DFT results

Calculations on Ge_DB (three Ge neighbors) in the vicinity of the interface between N-containing GeO2 and Ge(001) (at a depth of 0.9 Å in the Ge from interface 2) with hybrid DFT (HSE06) (remark: one site in one model; one charge is only metastable; this method failed its lab check on Si and SiC) yield a transition level above valence band of Ge (+1/0) of -0.34 eV. With hybrid DFT (HSE06), we obtain for a Ge3≡Ge• dangling bond near the Al2O3/Ge(001) interface (at a depth of 0.3 Å in Ge, measured from interface 1 between its upper (001) face and Al2O3) (remark: one site in one model; one charge is only metastable; includes a wider rearrangement of the stack; this method failed its lab check on Si and SiC) a transition level above valence band of Ge (+1/-1) of 0.88 eV, a transition level below conduction band of Ge (+1/-1) of -0.22 eV, a transition level above valence band of amorphous Al2O3 (+1/-1) of 3.16 eV and a transition level below conduction band of amorphous Al2O3 (+1/-1) of 2.28 eV.